Calculated properties

* SnGe7 (P-43m), interstitial Mg: DFT (r2SCAN) relaxation volume of one Mg interstitial 26.4 Å³, Mg-induced change in net cell magnetic moment (one atom added) 0.00 Bohr magnetons
* Ba2SiS4 (P21/m), (101) surface: r2SCAN+rVV10 γ_surf 0.50 J/m^2